Calculated properties

[r²SCAN] InGaZnO₄ (amorphous, low density, 5.24 g/cm³), O atom (bonded to 3 In and 1 Ga; 3.57 Å from the defect) at interstitial H (charge -1; as a hydroxyl; nearest metals Ga at 2.5 Å, In at 2.6 Å, In at 2.8 Å, In at 2.8 Å and In at 3.1 Å) (remark: such values missed their lab check; a learned potential made the glass; metals trap two of the electrons, and in HSE06 such forms are almost never as stable as charge +1): C_Q(¹⁷O) = 2.50 MHz, η (EFG) = 0.74